Task: estimate the result of a mean-field microkinetic model on optB88-vdW//rev-vdW-DF2 (worse than guessing on published processes) for thermal ALD of Ir on Ir(211) from Ir(EtCp)(chd), then NH3 (doses: 10 Pa for 2 s then 100 Pa for 10 s, with 5 s purges, chd: 1,3-cyclohexadiene) (remark: this model missed its lab check; every site acts as a step edge in the model; the precursor already loosens a ligand as it lands; the model has no sink for the precursor's carbon, so any that stays limits growth; no growth of Ir, with solid C favoured; that may be false, as this functional puts deposition too far uphill; not yet steady; a gap in growth may be false, as a full layer can jam in the model).
Answer: net Ir growth per cycle at 200 °C 0.13 atoms/nm²